DFT results

At the DFT-r2SCAN level, Cu4 Nd3 Sn4 (Immm) shows a free-carrier plasma energy without interband screening of 2.98 eV, a lowest principal unscreened plasma frequency of 2.44 eV, an energy of the lowest plasmon mode of 13.79 eV, a solar absorptivity of the opaque material of 50 %, a daylight transmittance of a 10 nm film of 24 % and a bandwidth of hyperbolic dispersion of 0.00 eV.